DFT results

With rev-vdW-DF2//r2SCAN+rVV10, we obtain for the TaCl₅/monoclinic HfO₂(001) adsorption system, bare surface (coverage 0.95 per nm², reacted: split into TaCl4 (on Hf and O) and Cl (on Hf), 1 Ta-Cl bond opened) (remark: not checked against measurements; the surface is metastable, as it has a lower form; other products may be lower) an energy change on reactive adsorption of the gas-phase molecule (negative if exothermic) of -3.87 eV. With r2SCAN+rVV10, we obtain for CO₂ on GaN(0001) with the top Ga atoms 75% NH₂- and 25% NH₃-covered (coverage 0.95 per nm², reacted: CH2NO2 (with NH2 from the surface, on Ga)) (remark: not checked against measurements; the slab has an unscreened polarization field; other products may be lower) an energy change on reactive adsorption of the gas-phase molecule (negative if exothermic) of -0.78 eV.